DFT results

Compound  Space group  System  Functional  Remark  Static dielectric constant  observed
tetragonal MgCdSi2As4  I-4  -  PBEsol  doubtful  14.0  -
trigonal CaAl2Si2O8  P-3  -  PBEsol  -  6.6  CaAl2Si2O8 (anorthite, P-1): static permittivity = 7.4 (ceramic, microwave frequency)
rhombohedral BaCa8As6 (barium calcium arsenide)  R-3  -  PBEsol  -  16.4  -
hexagonal SrHOI  P6_3mc  under biaxial strain of -1% in the (0001) plane  PBEsol  -  7.5  -
CsRbCaH4  I4mm  -  r2SCAN  -  8.4  -
trigonal K2SiH6  -  -  LDA  -  6.8  -
thortveitite-type Sc2Si2O7  -  +3% biaxial (100) strain at constant perpendicular cell length  r2SCAN  -  11.1  -
MgZnO2  R-3m  -  PBEsol  -  16.9  -
trigonal InAl3P3As  P3m1  using the GaAl3P3As cell parameters  r2SCAN+D3(BJ)  -  9.9  -
orthorhombic BeZn4Se3Te2  Imm2  -  PBEsol  doubtful  10.5  -
rhombohedral Cs3Ag3Sb2 (cesium silver antimonide)  R-3m  -  r2SCAN  -  11.8  -
cubic BaRaCaWO6  F-43m  -  r2SCAN  -  28.1  -
ZnTe (zinc telluride)  -  [001]–[110] shear strain: +3%  PBEsol+U  doubtful  11.3  unstrained ZnTe (zincblende, F-43m): static permittivity = 10.4
tetragonal YBiO2Se  I4mm  -  PBEsol  -  40.6  -
monoclinic Ba4Se2BrCl3  Cm  using the Sr4Se2BrCl3 cell parameters  PBEsol  -  8.5  -
MgZn2SSe2  Cmc21  -  PBEsol  -  8.8  -
tetragonal NaLiIn2O4 (sodium lithium indium oxide)  I-4  -  r2SCAN+D3(BJ)  -  7.1  -
monoclinic Cs2RbTlPd2S4  Cm  -  r2SCAN  -  12.8  -
orthorhombic Ca4AsPF2  Pmm2  -  r2SCAN+D4  doubtful  13.0  -
cubic BeMg3Te4 (beryllium magnesium telluride)  P-43m  -  PBEsol+U+D3(BJ)-ATM  -  8.3  -
orthorhombic ordered Mg0.25Zn0.75F2  Immm  -  r2SCAN+D4  -  6.8  -
orthorhombic SnPbSi2O8  Cmm2  -  PBEsol  doubtful  19.5  -
tetragonal LiYS2 (lithium yttrium sulfide)  I4_1/amd  under biaxial strain of +1.6% in the (001) plane  PBEsol  -  21.7  -
orthorhombic CsAlSeS  Ama2  +0.5% uniaxial deformation along [001]  PBEsol  -  7.5  -